PS3F (No. 7) / r²SCAN+D3(BJ) / E_form -0.8 eV/atom
C8H10BrNO (No. 2) / LDA (remark: doubtful: it includes the strain energy of another functional's geometry) / E_form -0.3 eV/atom
Pt7Ge (No. 225) / PBEsol / E_form -0.2 eV/atom
C8O4Te2 (No. 58) / PBEsol+D3(BJ) (remark: doubtful: it includes the strain energy of another functional's geometry) / E_form 0.1 eV/atom
MnFe2Si (No. 131) / PET-OMat-S (machine-learned potential) / E_form -0.3 eV/atom
Nb2Sn3S10 (No. 12) / HSE06+D3(BJ) (remark: doubtful: it includes the strain energy of another functional's geometry) / E_form -0.8 eV/atom
Ba2BiBr (No. 166) / r²SCAN / E_form -1.8 eV/atom
CuNbSe3 (No. 12) / r²SCAN / E_form -0.5 eV/atom
TaTi2S2Se4 (No. 156) / SevenNet-l3i5 (machine-learned potential) (remark: doubtful: it includes the strain energy of another functional's geometry) / E_form -1.0 eV/atom
ZrMo2Mn (No. 216) / PET-OMat-S (machine-learned potential) / E_form 0.0 eV/atom
FeCd2Al3Ga3 (No. 189) / MS-B86bl (remark: doubtful: it includes the strain energy of another functional's geometry) / E_form 0.0 eV/atom
MnFe4Co4Ni (P4mm) / r²SCAN (remark: doubtful: it includes the strain energy of another functional's geometry) / E_form 0.1 eV/atom
BaErP2O8 (No. 164) / MACE-MPA-0 (machine-learned potential) / E_form -2.9 eV/atom
CaAg6Ga2 (No. 123) / r²SCAN+SOC / E_form -0.2 eV/atom
RuPd3 (No. 221) / rSCAN (remark: doubtful: it includes the strain energy of another functional's geometry) / E_form 0.2 eV/atom
Sb4Se3 (R-3m) / rSCAN (remark: doubtful: it includes the strain energy of another functional's geometry) / E_form -0.2 eV/atom